Computed values

At the r²SCAN+rVV10 shifted to the HSE06 gap level, CuPaSn₂S₅ (#36) shows a n(0) of 3.03, an electronic dielectric constant of 9.21, a n(589 nm) of 3.61, a double refraction at long wavelengths of 0.232, a birefringence at 589 nm of 0.373 and an E_onset (direct absorption, α = 1/μm) of 1.64 eV.
At the r²SCAN shifted to the HSE06 gap level, Ra₂CmTaO₆ (#225) shows a n(0) of 2.06, an electronic dielectric constant of 4.23, a n(589 nm) of 2.10, an Abbe number Vd of 33, an E_onset (direct absorption, α = 1/μm) of 4.11 eV and a calculated onset–gap separation (E_onset − E_gap) of 0.02 eV.
According to r²SCAN+rVV10 shifted to the HSE06 gap, C₅H₇BrO₂ (#19) has a n(0) of 1.67, an electronic dielectric constant of 2.79, a n(589 nm) of 1.69, a double refraction at long wavelengths of 0.068, a birefringence at 589 nm of 0.074 and an Abbe number Vd of 49.
According to r²SCAN shifted to the HSE06 gap, AgBSe2 (Cc) has a n(0) of 2.53, an electronic dielectric constant of 6.40, a n(589 nm) of 2.84, a double refraction at long wavelengths of 0.510, a birefringence at 589 nm of 0.790 and an E_onset (direct absorption, α = 1/μm) of 2.44 eV.
According to r²SCAN shifted to the HSE06 gap, NaMg₄V₃O₁₂ (#122) has a n(0) of 1.95, an electronic dielectric constant of 3.79, a n(589 nm) of 2.00, a double refraction at long wavelengths of 0.062, a birefringence at 589 nm of 0.068 and an Abbe number Vd of 27.
According to r²SCAN shifted to the HSE06 gap, TlPr(SeO₄)₂ (#148) has a n(0) of 1.79, an electronic dielectric constant of 3.21, a n(589 nm) of 1.82, a double refraction at long wavelengths of 0.015, a birefringence at 589 nm of 0.015 and an Abbe number Vd of 41.
According to r²SCAN shifted to the HSE06 gap, Cu₃InTiSe₄ (#11) has a n(0) of 2.91, an electronic dielectric constant of 8.45, a n(589 nm) of 3.49, a double refraction at long wavelengths of 0.258, a birefringence at 589 nm of 0.377 and an E_onset (direct absorption, α = 1/μm) of 2.23 eV.
At the r²SCAN shifted to the HSE06 gap level, NdYS₃ (#62) shows a n(0) of 2.62, an electronic dielectric constant of 6.86, a n(589 nm) of 2.83, a double refraction at long wavelengths of 0.040, a birefringence at 589 nm of 0.033 and an E_onset (direct absorption, α = 1/μm) of 2.06 eV.